Simulation summary

MnSn2 (I4/mcm), Y substituting for Sn, 1 in 16
functional: HSE06
average DOS within approximately ±0.4 eV of the Fermi level: 0.423 states/eV per atom
spin polarization around the Fermi energy: -13.75 %
total spin moment ms of the cell: 32.09 μ_B
largest on-site spin moment: 4.336 μ_B

AuCu₅Sn₃Bi₃ (P3m1, trigonal), neutral Au-on-Cu antisite (site 1 of 5), supercell of 36 atoms
functional: HSE06
average DOS within approximately ±0.4 eV of the Fermi level: 0.343 states/eV per atom

MgAuSb (I4̄m2, tetragonal), at a (001) biaxial strain of -2%
functional: PBEsol
average DOS within approximately ±0.4 eV of the Fermi level: 0.179 states/eV per atom

Ta₂WSnS₈ (P1, triclinic)
functional: r2SCAN+rVV10
average DOS within approximately ±0.4 eV of the Fermi level: 0.355 states/eV per atom

Ba4SrInAl5 (P-6m2), K substituting for Ba (14-fold site), 1 in 12
functional: r2SCAN
average DOS within approximately ±0.4 eV of the Fermi level: 0.615 states/eV per atom

Co₇Ni (Fm3̄m, cubic), Ir atom occupying a Co lattice site (next to 12 Co), dopant: Ir, 1.79%
functional: r2SCAN
average DOS within approximately ±0.4 eV of the Fermi level: 0.873 states/eV per atom
spin polarization around the Fermi energy: -69.55 %
total spin moment ms of the cell: 108.2 μ_B
largest on-site spin moment: 1.970 μ_B

Zr4PtAg (P4/mmm), Cu substituting for Pt, 1 in 4
functional: HSE06
average DOS within approximately ±0.4 eV of the Fermi level: 0.501 states/eV per atom

La₂Pd₂Cu (Immm, orthorhombic), neutral vacancy on the Cu sublattice, supercell of 40 atoms
functional: PBEsol
average DOS within approximately ±0.4 eV of the Fermi level: 0.764 states/eV per atom

AuBi₂As (R3m, rhombohedral)
functional: OFR2
average DOS within approximately ±0.4 eV of the Fermi level: 0.434 states/eV per atom

Ta₂TiNb₃Pt₂ (C2, monoclinic)
functional: r2SCAN
average DOS within approximately ±0.4 eV of the Fermi level: 0.803 states/eV per atom
energy of mixing ΔE_mix (reference states: Ta₃Nb₃Pt₂ and Ti₃Nb₃Pt₂, both in space group R32): -10.74 meV/atom

Ag₂Cu (P3m1, trigonal), Au atom occupying an Ag lattice site (site 6 of 6), 1 in every 24 substituted
functional: GAM
average DOS within approximately ±0.4 eV of the Fermi level: 0.268 states/eV per atom

V₂PdAuS₄ (P3̄m1, trigonal), Mn atom occupying a vanadium lattice site, 1 in every 8 substituted
functional: HSE06
average DOS within approximately ±0.4 eV of the Fermi level: 0.296 states/eV per atom

Ru₂FeAl (R3̄m, rhombohedral), Ir atom occupying a Ru lattice site, 1 in every 16 substituted
functional: LDA
average DOS within approximately ±0.4 eV of the Fermi level: 0.941 states/eV per atom
total spin moment ms of the cell: 0.046 μ_B
largest on-site spin moment: 2.583 μ_B

V4GaSiN2 (P-6m2), In substituting for V (site 1 of 2), 1 in 16
functional: r2SCAN-L
average DOS within approximately ±0.4 eV of the Fermi level: 0.743 states/eV per atom

TaNb₂WS₈ (Pmm2, orthorhombic)
functional: r2SCAN+D3(BJ)
average DOS within approximately ±0.4 eV of the Fermi level: 0.502 states/eV per atom

Ti₄Zn (I4/mmm, tetragonal), Ta atom occupying a Ti lattice site (next to 12 Ti), 1 in every 20 substituted
functional: HSE06
average DOS within approximately ±0.4 eV of the Fermi level: 0.787 states/eV per atom